* bare CoSi2(111), ending in a Si-Co-Si trilayer, surface Co atom (bonded to 7 Si, and to I of the adsorbate; 0.5 Å below the adsorbate-free surface's top heavy atom; one of 2 alike) beside reacted SiH2I2 (split into SiH2 (on Co and Si) and 2 × I (on Co and Si)), coverage 0.91 per nm²: r²SCAN on r²SCAN+rVV10 geometries (remark: other products may be lower) Bader charge of Co (ground state) -0.92 e, Bader charge of Co (with the core hole, counting its charge) -0.65 e